Calculated properties

Calculations on ZnCrRhO4 (Imma) with r²SCAN+U yield a heat capacity per unit mass at constant volume and 298 K of 0.448 J/g·K.
Calculations on Li5TcO6 (C2/m) with r²SCAN yield a heat capacity per unit mass at constant volume and 298 K of 0.967 J/g·K.